At the G0W0@ωB97X-D3(BJ)//ωB97X-D3(BJ) level, gaseous Si(NMe2)2(OH) (name: bis(dimethylamido)(hydroxo)silicon) (remark: not checked against measurements) shows a binding energy of occupied level 1, counted from the highest, with levels of like energy grouped of 7.2 eV, a binding energy of occupied level 2, counted from the highest, with levels of like energy grouped of 8.7 eV, a binding energy of occupied level 3, counted from the highest, with levels of like energy grouped of 9.4 eV, a binding energy of occupied level 4, counted from the highest, with levels of like energy grouped of 12.0 eV, a binding energy of occupied level 5, counted from the highest, with levels of like energy grouped of 12.5 eV and a binding energy of occupied level 6, counted from the highest, with levels of like energy grouped of 12.6 eV.